Calculated properties

r²SCAN disordered spins, mean field predicts that Mg2NiCo2Se5 (P-4m2) (transition: Néel) has a Néel temperature in the mean-field approximation from disordered local moments of 37 K.